First-principles data

1. NiB (Cmcm): r2SCAN meta-GGA (remark: not checked against measurements) G/A (ballistic) across (111) 0.677 ×10¹⁵ S/m², ⟨G/A⟩ in the ballistic limit, averaged over all plane normals 0.692 ×10¹⁵ S/m²
2. wurtzite BeO (P63mc), Si on Be's site, charge +2, no free-carrier scattering, 1e20 defects/cm³, averaged over directions: PBEsol (partly with r²SCAN force constants) + T-matrix and Boltzmann transport (remark: the same calculation in r2SCAN missed its lab check on dopants that give free carriers; the defect's scattering is probably a little low; the force constants are rough) decrease in the lattice contribution to the thermal conductivity at room temperature 45 %, increase in inverse thermal conductivity at room temperature 2.2 m K/kW
3. reaction PdCl(g) + e⁻ → Pd⁺(g) + Cl⁻(g) + e⁻: CCSD(T)//ωB97X-D3(BJ) (remark: not checked against measurements) E$_{th}$ (thermochemical, 0 K) 7.56 eV
4. gas-phase ion-pair dissociation e⁻ + PtO$_{3}$ → PtO$_{2}$⁺ + O⁻ + e⁻: PBE0-D3(BJ)//ωB97X-D3(BJ) (remark: not checked against measurements; the double hybrid and the other functionals disagree) E$_{th}$ (thermochemical, 0 K) 12.62 eV
5. hydroxylated m-ZrO$_{2}$(001) with 7.5 bridging OH groups per nm², reaction O-H* + ZrCp(NMe2)3 → O-Zr(C5H5)(NMe2)2* + HNMe2 (first ligand exchange), 1.07 nm² supercell: HSE06-D3(BJ)//r²SCAN+rVV10 (remark: not checked against measurements) adsorption energy prior to reaction, negative for binding -1.56 eV, reaction energy after desorption of the gaseous product, relative to the separated reactants -1.94 eV, reaction energy from separated reactants to separated products, best site found -2.53 eV, energy of reaction from isolated reactants to adsorbed products, before any product desorbs -1.66 eV
6. Si-terminated HfSi(210) (lattice constants b < c < a) with adsorbed CH$_{3}$CH$_{2}$CH$_{3}$: detailed balance with unit sticking on rev-vdW-DF2 (remark: this method missed its lab check on binding energies) desorption rate constant at 200 °C, log10(k/s⁻¹) 10.8, desorption rate constant at 300 °C, log10(k/s⁻¹) 11.5, desorption rate constant at 400 °C, log10(k/s⁻¹) 12.0
7. bixbyite-structure In$_{2}$O$_{3}$(111) surface hydroxylated with 3.4 bridge-bonded OH per nm², reaction O-H* + Si2Cl6 → O-Si(SiCl3)Cl2* + HCl (first ligand exchange; SiCl3 = trichlorosilyl), 1.78 nm² supercell: r²SCAN+rVV10 zero-point energy correction to the adsorption energy before reaction 0.07 eV
8. monoclinic Nb6C5 (C2/m): optB88-vdW//rev-vdW-DF2 (remark: not checked against measurements) formation energy per atom -0.7 eV/atom
9. Ni(CH$_{2}$CHCH$_{2}$)(CH$_{2}$CHCH) adsorbed on Ni-terminated δ-Ni$_{2}$Si(100) (axes b < a < c): RPBE//rev-vdW-DF2 (remark: the same calculation in rev-vdW-DF2 missed its lab check) E$_{form}$ (ref. Ni(s), CH$_{4}$(g), H$_{2}$(g)) 6.91 eV
10. Si$_{0.5}$Ge$_{0.5}$(001) channel strained to Si with HfO$_{2}$/SiO$_{2}$ as gate dielectric, Si atom (bonded to 1 H at 1.48 Å, 1 O at 1.66 Å, 1 Si at 2.32 Å and 1 Ge at 2.34 Å; 0.7 Å into the Si0.5Ge0.5 from the Si0.5Ge0.5/SiO2 interface at the channel's upper face) in a stack: HSE06 hybrid DFT (remark: one small model of the interface; the alloy is an ordered stand-in) Si IAO charge (ground state) 0.69 e
11. step Si$_{2}$H$_{6}$* + I* → SiH$_{3}$SiH$_{2}$* + HI* on the Si-terminated (112) facet of the tetragonal phase of MoSi$_{2}$: harmonic transition-state theory on rev-vdW-DF2 (remark: this method missed its lab check on barriers) log10 of the forward rate coefficient in s⁻¹ per surface site at 200 °C, for unit coverages of the reactants 1.5, log10 of the forward rate coefficient in s⁻¹ per surface site at 300 °C, for unit coverages of the reactants 3.3, log10 of the forward rate coefficient in s⁻¹ per surface site at 400 °C, for unit coverages of the reactants 4.6, log10 of the reverse rate constant in s⁻¹ at 300 °C, per site at unit coverages 8.5
12. BN (F$\bar{4}$3m), H$_{\mathrm{i}}$ center, charge +1, Cs symmetry, local vibrational mode: the 2nd highest of 2, a bend or wag of H across its bond to N: r2SCAN meta-GGA ν$_{harm}$ 1521 1/cm
13. pristine (0001) facet of Ru, ordered monolayer of the alcohol C4H10O (R-OH → RO* + ½ H2, R = butyl), molecular coverage 4.54 nm⁻², 2 per periodic cell: rev-vdW-DF2 (remark: not checked against measurements) per-molecule reaction energy ΔE$_{r}$ (from the uncoated surface and gaseous reactant, ΔE$_{r}$ < 0 favorable) -1.02 eV, reaction energy per unit area relative to the uncoated surface and gas-phase molecules (negative = favorable) -4.6 eV/nm², work function of the bare surface 5.33 eV
14. a-SiN:H with 20 at.% H (Si$_{44}$N$_{62}$H$_{26}$ model), reaction Si-H + H2 → Si-H + H2 of one molecule with one Si-H bond, one site selected as typical, initial bond length 1.47 Å, attacked Si linked to 1 H and 3 N, leaving-group H to 1 Si: r²SCAN on r²SCAN+rVV10 geometries (remark: the same calculation in r2SCAN+rVV10 missed its lab check on reaction energies; the glass is a bond-switching model; an exchange, so it measures only a rearrangement of the glass) reaction energy (relative to the gas-phase molecule and pristine glass, by-product in the gas phase, negative if exothermic) 0.00 eV
15. Al$_{3}$Zr$_{2}$ (Fdd2), r²SCAN geometry, c < a < b setting: LAK + Boltzmann transport with a constant mean free path (remark: the same calculation in r2SCAN missed its lab check; so anisotropic that a polycrystal's value can lie far from the mean) ordinary R$_{H}$ at 295 K (H ∥ a, low-field limit, negative if electron-like) 4.44 ×10⁻¹⁰ m³/C, initial slope dρ_H/dB of the ordinary Hall resistivity for B ∥ b at 295 K (negative if electron-like) 2.46 ×10⁻¹⁰ m³/C, initial slope dρ_H/dB of the ordinary Hall resistivity at 295 K for B ∥ c (negative if electron-like) 6.51 ×10⁻¹⁰ m³/C, direction-averaged initial slope dρ_H/dB of the ordinary Hall resistivity at 295 K (negative if electron-like) 4.47 ×10⁻¹⁰ m³/C
16. gaseous Si(OMe)3(OtBu), name: (tert-butoxy)trimethoxysilane: ωB97M-V//ωB97X-D3(BJ) O 2p contribution to the orbital from which the electron is removed in vertical ionisation 66 %, C 2p contribution to the orbital from which the electron is removed in vertical ionisation 24 %, H 1s contribution to the orbital from which the electron is removed in vertical ionisation 6 %, r$_{rms}$ (ionized orbital, vertical ionization) 1.9 Å
17. SiO$_{2}$-covered Si(001) (model #3), Si atom (bonded to 1 O at 1.64 Å and 3 Si at 2.32 to 2.35 Å; 2.9 Å from the defect's centre; 2.4 Å into the Si from the interface) at a regular Si-Si bond with added F (charge +1; 0.6 Å into the Si from the interface) in a stack: PBEsol ΔSCF on HSE06 geometries (remark: atoms' shifts narrowly missed their lab check; one small model of the interface; the passivant doesn't stay bonded at the defect; the named bond stays whole, and another breaks; the frozen core made Si's shifts 12% too large in test molecules) Si 2p core-level shift relative to the same atom in the defect-free structure 0.22 eV, initial-state contribution to the Si 2p core-level shift relative to the same atom without the defect 0.33 eV, screening part of the defect-induced Si 2p core-level shift (same atom, with vs. without the defect) -0.11 eV
18. SiCl$_{4}$ adsorption complex on OH-covered amorphous Ta$_{2}$O$_{5}$, with 4.7 OH groups/nm², molecular adsorbate, areal density 0.79 nm⁻²: r²SCAN+rVV10 (remark: not checked against measurements; one small patch, and a learned potential made the glass; the surface is metastable, as it has a lower form; at best metastable, as a reacted form is lower in r2SCAN+rVV10) adsorption energy (negative if bound) -0.63 eV
19. OH⁻ + GaF$_{2}$ fragmentation channel in DEA to gaseous GaF$_{2}$(OH): r²SCAN-D4//ωB97X-D3(BJ) (remark: not checked against measurements) E$_{th}$ (thermochemical, 0 K) 2.45 eV
20. amorphous SiO2 with 4.1 OH per nm², reaction O-H* + Hf(NMe2)4 → O-Hf(NMe2)3* + HNMe2 (Hf(NMe2)4 = tetrakis(dimethylamido)hafnium) at a full inhibitor layer of butylphosphonic acid (bound by BuPO3H2 + OH* → PC4H10O3* + H2O; 3.4 per nm²), less one molecule per cell,, 1.45 nm² cell: optB88-vdW//r²SCAN+rVV10 (remark: not checked against measurements; a higher saddle may lie on the way; an unconfirmed saddle; one patch of a glass that a learned potential made; the slab has a lower form) saddle-point energy relative to the isolated reactants -1.39 eV, energy barrier with respect to the adsorbed state 0.37 eV
21. the gas-phase reaction La(iPr-fmd)3 + H2O → La(OH)(iPr-fmd)2 + HiPr-fmd, iPr-fmd: N,N'-diisopropylformamidinato: transition-state theory on ωB97M-V//PBE0-D3(BJ) (remark: not checked against measurements; the saddle lies below the separated products; the reactants first form a complex; the barrier from the reactants' complex may be much higher) base-10 logarithm of the per-molecule reaction rate in s⁻¹ at 400 °C and p(co-reactant) = 100 Pa 6.4
22. pristine copper (111) substrate, O atom (bonded to C, and to Cu of the surface) of intact adsorbed CF3COOH, adsorbate coverage of 1.14 per nm²: PBEsol ΔSCF on r²SCAN+rVV10 geometries (remark: its lab check passed, but had no case like this) O 1s binding energy (referenced to the Fermi level, calibrated to one measured line) 532.26 eV
23. Langmuir–Hinshelwood step acac(a) + CH$_{3}$OH(a) → Hacac(a) + CH$_{3}$O(a) over Ni(111), Hacac: acetylacetone (enol), acac: acetylacetonate: RPBE//rev-vdW-DF2 (remark: not checked against measurements) energy of reaction with all species adsorbed separately -0.02 eV
24. isolated neutral H–K atom pair, lowest electronic state found, head-on collision, vs. center-of-mass energy: scalar-relativistic r²SCAN (remark: not checked against measurements) r$_{min}$ at 1000 eV 0.1303 Å, r$_{min}$ at 3000 eV 0.0615 Å
25. amorphous In-Ga-Zn oxide (In:Ga:Zn = 10:1:1), O atom (bonded to 3 In at 2.06 to 2.09 Å), defect-free, quenched sample 3: r2SCAN meta-GGA (remark: such values missed their lab check; a learned potential made the glass) ¹⁷O NMR quadrupolar coupling parameter C_Q 4.76 MHz, η$_{Q}$ 0.67
26. gas-phase ion-pair formation e⁻ + Sn(nBu)Cl2 → Sn(nBu)Cl⁺ + Cl⁻ + e⁻: B2GP-PLYP-D3(BJ)//ωB97X-D3(BJ) (remark: not checked against measurements) E$_{th}$ (thermochemical, 0 K) 6.89 eV
27. the reaction CO* → C* + O* on Si-terminated C54-TiSi2(111): rev-vdW-DF2 (remark: not checked against measurements; the surface itself rearranges) energy of reaction with all species adsorbed separately -1.02 eV
28. polar Pca2₁ phase of Hf$_{0.5}$Zr$_{0.5}$O$_{2}$ with 6.25 cat.% Ce, (111) layer strained biaxially by +2%, random alloy modelled by a single Hf$_{15}$Zr$_{15}$Ce$_{2}$O$_{64}$ SQS, no domain walls, long axis as 1 and polarization direction as 3, fluorite taken as the nonpolar reference: r2SCAN meta-GGA (remark: not checked against measurements) elastic tensor component C$_{11}$ 262 GPa, elastic tensor component C$_{22}$ 369 GPa, elastic tensor component C$_{33}$ 367 GPa, elastic tensor component C$_{23}$ 113 GPa, elastic tensor component C$_{13}$ 68 GPa, elastic tensor component C$_{12}$ 93 GPa
29. an isolated pair of neutral Sc and Pd atoms, lowest electronic state found, spin-unrestricted: scalar-relativistic Hartree-Fock (remark: unlike r2SCAN's) N↑ − N↓ at 0.45 Å separation 3
30. aqueous-phase reaction of HF, aided by H$_{3}$O⁺, with the silicon nitride model compound Si(NHSiH$_{3}$)(NH$_{2}$)$_{2}$-NHSiH$_{3}$ to break the Si–N bond, 3 extra explicit H2O, [preassociated etchant] = 1 M, associative mechanism: LC-ωPBE-D3(BJ)/SMD//B3LYP-D4 (remark: this method missed its lab check) Gibbs energy ΔG of the 2-fold H-transfer transition state TS4 referenced to the separate reactants at 25 °C -57.8 kJ/mol, ΔG(separated reactants → adduct Int4) at 25 °C -129.2 kJ/mol, ΔG(TS5, Si-N breaking) at 25 °C relative to separated reactants -88.7 kJ/mol, Gibbs free energy change from the separated reactants to the product complex at 25 °C -131.2 kJ/mol
31. adsorbed SiH$_{3}$(NiPr$_{2}$) on clean Pnma NiSi(010), with b the shortest cell edge, molecular adsorbate, areal density 0.89 nm⁻²: r²SCAN+rVV10 (remark: the thin slab distorts; the surface is metastable, as it has a lower form) minimum Si_ads–Si_surf bond length 2.62 Å, closest bonding distance of adsorbate Si to surface Ni 2.19 Å, closest bonding distance of adsorbate N to surface Si 2.17 Å, closest bonding distance of adsorbate H to surface Ni 1.57 Å, largest-magnitude change in Si-H bond length on adsorption (signed) 0.242 Å, largest-magnitude change in Si-N bond length on adsorption (signed) 0.130 Å
32. clean β-Si$_{3}$N$_{4}$(0001) surface, surface Si atom (bonded to 3 N, and to O of the adsorbate; 0.2 Å below the adsorbate-free surface's top heavy atom) beside intact adsorbed O2, adsorbate coverage of 0.67 per nm²: r²SCAN ΔSCF on r²SCAN+rVV10 geometries (remark: its lab check passed, but had no case like this; the surface is metastable, as it has a lower form; at best metastable, as a reacted form is lower) E$_{B}$(Si 2p3/2) (adsorbate-free surface E$_{vac}$ = 0, calibrated to one experimental line) 106.52 eV, E$_{B}$(Si 2p3/2) − E$_{B}$(substrate Si 2p3/2) -0.29 eV, initial-state contribution to the substrate-referenced silicon 2p3/2 binding-energy shift -0.40 eV, ΔBE_final(Si 2p3/2) vs. substrate peak 0.11 eV